Calculated properties

Calculations on the reaction Mo(PhEt)2 → Mo(PhEt)* + PhEt (Mo(PhEt)2 = bis(ethylbenzene)molybdenum) on amorphous Al2O3 surface with an OH density of 7.2 nm⁻² (supercell area 2.22 nm², p_gas = 10 Pa) with transition-state theory on r²SCAN+rVV10 (remark: this method missed its lab check on sticking probabilities; a lower path may exist; one patch of a glass that a learned potential made; other bonds change too; the saddle may be that of another motion; the slab has a lower form; with estimated vibrations) yield a log10(net TOF / s⁻¹) at 150 °C, without competing reactions of -15.5, a log10(net TOF / s⁻¹) at 250 °C, without competing reactions of -12.9, a log10(net TOF / s⁻¹) at 350 °C, without competing reactions of -11.2 and a log10(net TOF / s⁻¹) at 450 °C, without competing reactions of -10.0.
Calculations on the reaction O-H* + HfCl4 → O-HfCl3* + HCl at a full inhibitor layer of bis(dimethylamino)dimethylsilane (bound by SiMe2(NMe2)2 + H* → SiC4H12N* + C2H7N; 2.0 per nm²) on β-Si3N4(0001) with 6.0 OH and 6.0 NH per nm² (1.50 nm² cell, gas at 10 Pa) with transition-state theory on HSE06-D3(BJ)//r²SCAN+rVV10 (remark: not checked against measurements; the slab has a lower form; with estimated vibrations) yield a log10(net TOF / s⁻¹) at 150 °C, without competing reactions of -6.8, a log10(net TOF / s⁻¹) at 250 °C, without competing reactions of -5.7 and a log10(net TOF / s⁻¹) at 350 °C, without competing reactions of -5.0.